SiCl4 on clean β-Ga2O3(010), coverage 0.73 per nm², reacted: split into SiCl2 (on O) and 2 × Cl (on Ga), 2 Si-Cl bonds opened by rev-vdW-DF2//r2SCAN+rVV10 (remark: not checked against measurements; the surface is metastable, as it has a lower form; other products may be lower) -> adsorption energy of the reacted state relative to the gas-phase molecule (negative if exothermic) -4.58 eV
non-crystalline SiO2 with 4.1 surface OH groups per square nanometer, reaction O-H* + RuO4 → O-RuO3(OH)* at a full inhibitor layer of benzotriazole (bound by benzotriazole + OH* → C6H4N3* + H2O; 2.1 per nm²), less one molecule per cell,, cell footprint 1.45 nm², gas pressure set to 10 Pa by transition-state theory on optB88-vdW//r2SCAN+rVV10 (remark: not checked against measurements; one patch of a glass that a learned potential made; the reference layer relaxed to a lower form; the slab has a lower form; with estimated vibrations) -> lg(k/s⁻¹) for the reaction starting from the adsorbed state, 250 °C 0.1
amorphous InGaZnO4 (cooled at 270 K/ps), O atom (bonded to 3 In and 1 Zn; 2.47 Å from the defect) at an O vacancy (charge +2; the missing O was bonded to 3 In and 1 Ga; nearest metals In at 2.2 Å, In at 2.3 Å, Ga at 2.3 Å, In at 2.7 Å and In at 3.4 Å) by r2SCAN (remark: such values missed their lab check; a learned potential made the glass; the structure isn't a minimum in HSE06) -> C_Q (e²qQ/h) of ¹⁷O 2.89 MHz, ηQ 0.18
gas-phase electron-impact dissociative ionization e + ScOF → ScF⁺ + O + 2e by r2SCAN-D4//ωB97X-D3(BJ) (remark: not checked against measurements) -> thermodynamic energy threshold E_thr at 0 K 13.41 eV
clean TiN(100) surface, reaction Zr(NMe2)4 → C8H23N4Zr* + H* (by C-H scission, on the surface's metal atoms; Zr(NMe2)4 = tetrakis(dimethylamido)zirconium) at a full inhibitor layer of aniline (bound by aniline → C6H6N* + ½ H2; 4.5 per nm²), 1.78 nm² periodic slab model by r2SCAN+rVV10 (remark: an unconfirmed saddle) -> q_Bader of the reacting Ti atom at the transition state 1.90 e, q_Bader of the reacting C atom at the transition state 0.66 e, q_Bader of the reacting H atom at the transition state -0.41 e
amorphous In-Ga-Zn-O (In:Ga:Zn = 1:2:1) by HSE06 (remark: a learned potential made the glass) -> In contribution to the CBM 18 %, Ga contribution to the CBM 19 %, Zn contribution to the CBM 11 %, O contribution to the CBM 52 %
(001) CuCl2 surface, reaction CuH2* → Cu vacancy + CuH2(g) at a top Cu atom (originally bonded to 4 Cl), in-plane supercell area: 1.67 nm2 by r2SCAN+rVV10 (remark: not checked against measurements; a lower magnetic state may exist; a state may be metastable; an electron also moves, which the equation doesn't show; electrons also move or pair; includes a rearrangement of the surface) -> ΔE_des of the etch product 4.73 eV
B3 AlAs, Ge dopant on an As site (GeAs), charge state -1, free-carrier scattering neglected, defect concentration 1 × 10²⁰ cm⁻³ by HSE06 (partly with r2SCAN force constants) + T-matrix and Boltzmann transport (remark: the same calculation in r2SCAN missed its lab check on dopants that give free carriers; the defect's scattering is probably a little low; the change in the bonds probably reaches beyond the atoms calculated) -> lattice thermal conductivity κL at 300 K for a boundary mean free path of 20 nm 8.78 W/mK, lattice thermal conductivity κL at 300 K for a boundary mean free path of 100 nm 23.6 W/mK, lattice thermal conductivity κL at 300 K for a boundary mean free path of 1000 nm 55.5 W/mK